In experiments on Pb(OH)I (Pnma), the density is 6.827 g/cm³ (iodolaurionite, single crystal, 288 K, specific gravity). According to r2SCAN+rVV10, Pb(OH)I [Pnma] has a density of 6.83 g/cm³, an energy above competing phases of -46 meV/atom and a cohesive energy of 3.50 eV/atom.
At the r2SCAN+rVV10 level, r-boron monosulfide shows a density of 2.59 g/cm³ and a cohesive energy of 5.18 eV/atom.
According to r2SCAN+D4, BiAgSeS [Cmc2₁, No. 36] has a density of 6.85 g/cm³.
At the r2SCAN+rVV10 level, AgNaPo₆ [Pm-3m, No. 221] shows a density of 8.69 g/cm³, an energy above competing phases of 69 meV/atom, a cohesive energy of 2.51 eV/atom and a states at Fermi level of 0.41 per eV per atom.
According to DFT-r2SCAN, Tc₃MoZrSc [R3m, No. 160] has a density of 8.46 g/cm³, a cohesive energy of 5.97 eV/atom and a states at Fermi level of 0.839 per eV per atom.
At the r2SCAN+rVV10 level, Cs3Cu3Sb2 [R-3m] shows a density of 5.12 g/cm³, an energy above competing phases of 109 meV/atom and a cohesive energy of 2.82 eV/atom.
According to DFT-r2SCAN, Zr3Sn [P63/mmc] has a density of 7.30 g/cm³, an energy above competing phases of 37 meV/atom, a cohesive energy of 5.47 eV/atom and a states at Fermi level of 0.80 per eV per atom.
According to r2SCAN+rVV10, ScCsH₃ [P6₃/mmc, No. 194] has a density of 2.92 g/cm³, an energy above competing phases of 230 meV/atom, a cohesive energy of 2.75 eV/atom and a states at Fermi level of 0.26 per eV per atom.
At the DFT-r2SCAN level, NiCa₄BN₄ [P4/mmm, No. 123] shows a density of 3.25 g/cm³, a cohesive energy of 4.92 eV/atom and a states at Fermi level of 0.211 per eV per atom.
At the DFT-r2SCAN level, LiPdSb [F-43m] shows a density of 6.72 g/cm³, an energy above competing phases of 46 meV/atom, a cohesive energy of 3.31 eV/atom and a states at Fermi level of 0.46 per eV per atom.
According to DFT-r2SCAN, Si₁₅C₁₇ [I-43m, No. 217] has a density of 3.23 g/cm³ and a cohesive energy of 6.41 eV/atom.
According to DFT-r2SCAN, Ir₃Rh₄P₄ [P-6m2, No. 187] has a density of 12.30 g/cm³, an energy above competing phases of 238 meV/atom, a cohesive energy of 5.63 eV/atom and a states at Fermi level of 0.63 per eV per atom.
According to r2SCAN+rVV10, CuLi₂B [P-3m1, No. 164] has a density of 2.93 g/cm³, an energy above competing phases of 172 meV/atom, a cohesive energy of 3.37 eV/atom and a states at Fermi level of 0.24 per eV per atom.
According to r2SCAN+rVV10, MnSr₂LiH₆ [P-3m1, No. 164] has a density of 3.71 g/cm³, an energy above competing phases of 53 meV/atom and a cohesive energy of 2.79 eV/atom.
At the DFT-r2SCAN level, Ba5Ac2Nb16O40 [Pm] shows a density of 6.26 g/cm³, an energy above competing phases of 42 meV/atom, a cohesive energy of 6.72 eV/atom and a states at Fermi level of 0.19 per eV per atom.
When LiCoO2 (layered, R-3m) is measured, the density is 5.1 g/cm³ (theoretical density). At the r2SCAN+U level, LiCoO₂ (lithium cobalt oxide) [P6₃/mmc, No. 194] shows a density of 4.96 g/cm³ and an energy above competing phases of 46 meV/atom.
At the DFT-r2SCAN level, TcHfN [P4/nmm, No. 129] shows a density of 12.73 g/cm³, an energy above competing phases of -43 meV/atom, a cohesive energy of 7.12 eV/atom and a states at Fermi level of 0.39 per eV per atom.
At the r2SCAN+rVV10 level, half-Heusler MnPtSn [F-43m] shows a density of 10.38 g/cm³, an energy above competing phases of -33 meV/atom, a cohesive energy of 4.89 eV/atom and a states at Fermi level of 0.56 per eV per atom.
At the DFT-PBEsol level, Th₃AlBr₃ [Pm-3m, No. 221] shows a density of 7.63 g/cm³ and a states at Fermi level of 1.67 per eV per atom.
At the r2SCAN+rVV10 level, BiAgK₂ [Cmcm, No. 63] shows a density of 4.72 g/cm³, an energy above competing phases of -17 meV/atom and a cohesive energy of 2.29 eV/atom.
At the DFT-r2SCAN level, Ir₂NbB₂ [P3₁, No. 144] shows a density of 14.33 g/cm³, a cohesive energy of 7.15 eV/atom and a states at Fermi level of 0.38 per eV per atom.
At the DFT-r2SCAN level, Cu₂BaTe₂ [Pnma, No. 62] shows a density of 6.68 g/cm³, an energy above competing phases of 27 meV/atom and a cohesive energy of 3.74 eV/atom.
Experiment gives LiH2PO4 (Pna21) a density of 2.03 g/cm³. At the DFT-r2SCAN level, LiH₂PO₄ (lithium dihydrogen phosphate) [Pna2₁, No. 33] shows a density of 2.12 g/cm³, an energy above competing phases of -17 meV/atom and a cohesive energy of 4.58 eV/atom.
At the DFT-r2SCAN level, NaGdNiH6 [F-43m] shows a density of 5.00 g/cm³, an energy above competing phases of 44 meV/atom, a cohesive energy of 3.03 eV/atom and a states at Fermi level of 0.03 per eV per atom.
At the DFT-r2SCAN level, InBF₄ (indium(I) tetrafluoroborate) [P2₁3, No. 198] shows a density of 3.30 g/cm³, an energy above competing phases of 18 meV/atom and a cohesive energy of 4.73 eV/atom.
At the DFT-r2SCAN level, MgKP [P4/nmm, No. 129] shows a density of 2.10 g/cm³, an energy above competing phases of -167 meV/atom and a cohesive energy of 2.79 eV/atom.
At the DFT-r2SCAN level, VLiPO₄ [P4₁22, No. 91] shows a density of 3.92 g/cm³, an energy above competing phases of 61 meV/atom and a cohesive energy of 5.46 eV/atom.
When CaTiO3 (perovskite, Pnma) is measured, the density is 4 g/cm³ (specific gravity). At the DFT-r2SCAN level, CaTiO₃ (calcium titanate) [R3c, No. 161] shows a density of 3.98 g/cm³, an energy above competing phases of 10 meV/atom and a cohesive energy of 6.50 eV/atom.
At the DFT-PBE level, MnIr₂Si [Fm-3m, No. 225] shows a density of 14.21 g/cm³, an energy above competing phases of 160 meV/atom, a cohesive energy of 6.13 eV/atom and a states at Fermi level of 0.38 per eV per atom.
According to DFT-r2SCAN, BaAg7O8 [Pm-3] has a density of 7.65 g/cm³, an energy above competing phases of 61 meV/atom, a cohesive energy of 3.30 eV/atom and a states at Fermi level of 0.38 per eV per atom.
According to DFT-r2SCAN, Ca2ZnWN4 [I-4] has a density of 5.34 g/cm³, an energy above competing phases of 57 meV/atom and a cohesive energy of 5.03 eV/atom.
According to DFT-r2SCAN, Y₂LuC₆ [I4/mmm, No. 139] has a density of 5.79 g/cm³, an energy above competing phases of 73 meV/atom, a cohesive energy of 6.81 eV/atom and a states at Fermi level of 0.24 per eV per atom.